Simulation summary

We ran LDA on a neutral W-site vacancy (site 3 of 3) in vanadium tungsten nitride (VW5N6) in P-6m2 (48-atom cell, chemical potentials of the pure elements) (remark: doubtful: it includes the strain energy of another functional's geometry) and found that its energy of formation is 0.01 eV.

When a neutral O-site vacancy (site 3 of 3) in BaGeAs2O8 in C2/m (supercell of 36 atoms) is calculated with DD-r2SCANH, the calculated largest energy gap near the Fermi level is 5.619 eV and the calculated gap between the highest occupied and lowest unoccupied levels is 5.619 eV.

We ran r2SCAN on a La substitutional on Sr (14-fold site) in Sr5Bi3 intermetallic in P6_3/mcm (1 of 20 replaced) (remark: doubtful: a missing or small moment may come from starting with too little spin, or none) and found that its N(E) within ~0.4 eV of EF is 0.310 states/eV per atom.

When the (100) surface of PuOCl in P4/nmm (3.9 Å film) is calculated with PBEsol, the largest atomic spin magnetic moment is 4.157 Bohr magnetons.

We ran BEEF-vdW on the (100) facet of actinium zinc vanadium nitride (AcZn2VN4) in I-42m (t_film = 5.3 Å) and found that its EA is 4.31 eV.

When a neutral Ir-site vacancy in Ta2NbIr intermetallic in P4_2/mmc (32-atom cell, chemical potentials of the pure elements) is calculated with PBEsol, the energy of formation is 5.68 eV.

We ran r2SCAN on VPtGa intermetallic in I4mm and found that its N(E) within ~0.2 eV of EF is 0.760 states/eV per atom and its average electron speed at the Fermi level is 2.430 10⁵ m/s.

We ran BLYP on a Zn substitutional on Al in nickel aluminum oxide (Ni2AlO4) in I4_1/amd (1 of 4 replaced) (remark: doubtful: it includes the strain energy of another functional's geometry) and found that its energy of substitution is 3.62 eV.

We ran vdW-DF2 on a Pb substitutional on Pt in RuPtNiAl3 intermetallic in P4mm (1 of 4 replaced) (remark: doubtful: it includes the strain energy of another functional's geometry) and found that its energy of substitution is 4.58 eV.

We ran HISS on the (110) facet of scandium zinc nitride (Sc3ZnN) in Cmcm (t_film = 9.4 Å) and found that its work function is 3.18 eV.

We ran PBEsol on the (11-20) surface of CoPdNi3 in R3m (6.3 Å film) and found that its N(E) within ~0.2 eV of EF is 1.445 states/eV per atom, its spin polarization around the Fermi energy is -72.66 % and its largest atomic spin magnetic moment is 1.940 Bohr magnetons.

We ran HSE06 on a (100) film of RhPd4Ni4 (about 8 Å thick (on the ordered crystal's own axes), with Au for the outermost Ni) and found that its net magnetization is 0.46 μB/atom.

When NiCuAl2 intermetallic in Fm-3m is calculated with EAM (force field), the lowest optical phonon frequency at Γ (imaginary shown as negative) is 152.3 1/cm.

As measured, Fe (Im-3m) has a mean surface energy of 1.95 J/m². We ran PET-OMat-S (machine-learned potential) on the (110) surface of bcc Fe in Im-3m (7.9 Å film) and found that its specific surface energy is 2.58 J/m2.

When the (010) facet of calcium tin selenide (Ca2SnSe4) in Pbam (t_film = 5.8 Å) is calculated with r2SCAN+SOC, the EA is 4.04 eV.

When a sheet of InGaSTe in R3m (3 layers) is calculated with LDA, the calculated minimum direct band gap is 0.435 eV.